Simulation summary

According to HSE, orthorhombic Be7Si2O11 (#33) has a calculated smallest direct gap of 8.28 eV.

At the a test of r2SCAN+U's magnetic order (no splitting calculated) level, Gd2CuO4 (I4/mmm) (remark: not an altermagnet) shows an average altermagnetic spin splitting (HSE06) of 0.000 eV.